| crystal | symmetry | case | functional | remark | result |
|---|---|---|---|---|---|
| Au9Ag2Sn intermetallic | P4/mmm | C_i (q = 0), 24-site supercell, all Δμ = 0 relative to the elemental phases | r2SCAN+SOC | doubtful | formation enthalpy 3.88 eV |
| Y2CuZnAs2O2 | P-4m2 | - | r2SCAN-L | - | mean density of states in a window of roughly ±0.4 eV centred on EF 0.218 states/eV per atom |
| Nb2CuCS2 | P3m1 | Cu_Nb (q = 0) (3-fold site), cell size N_atoms = 24 | GGA-PBEsol | - | mean density of states in a window of roughly ±0.4 eV centred on EF 0.314 states/eV per atom |
| vanadium platinum selenide VPtSe4 | C2/m | - | r2SCAN+D3(BJ) | - | mean atomic volume 21.0 Å³ per atom |
| Y5Ru4Ni intermetallic | P4/mmm | (110)-oriented surface, 9.5 Å thick film | SevenNet-l3i5 (machine-learned potential) | - | surface formation energy 1.07 J m-2 |
| TiTa2Mo5 intermetallic | I4/mmm | V_Mo (q = 0) (next to 8 Mo), 32-site supercell, all Δμ = 0 relative to the elemental phases | r2SCAN+SOC | doubtful: it includes the strain energy of another functional's geometry | formation enthalpy 4.56 eV |
| strontium indium oxide Sr3InO | Pmma | V_In (q = 0), cell size N_atoms = 30 | SOGGA | - | mean density of states in a window of roughly ±0.4 eV centred on EF 0.594 states/eV per atom |
| Mn4Co3Ni intermetallic | I4/mmm | - | GGA-PBEsol | - | minimum optical phonon frequency ω_min at the Γ point (imaginary modes negative) 197.2 1/cm |
| hafnium niobium vanadium nitride HfNb2VN4 | P3m1 | Nb_V (q = 0), cell size N_atoms = 32 | SCAN | - | mean density of states in a window of roughly ±0.4 eV centred on EF 0.273 states/eV per atom |
| manganese rhodium cobalt silicide MnRhCoSi | F-43m | - | GGA-PBEsol | - | minimum optical phonon frequency ω_min at the Γ point (imaginary modes negative) 225.8 1/cm |
| Nb5Mn4Ru intermetallic | P4/mmm | - | vdW-DF3-opt1 | - | mean density of states in a window of roughly ±0.2 eV centred on EF 0.522 states/eV per atom |
| LaRh2Cu4 intermetallic | I4/mmm | Rh_Cu (q = 0), cell size N_atoms = 28 | HSE06 | doubtful: the cells may be in different spin or electronic states, so their differences needn't come from the stated change | mean density of states in a window of roughly ±0.4 eV centred on EF 0.536 states/eV per atom |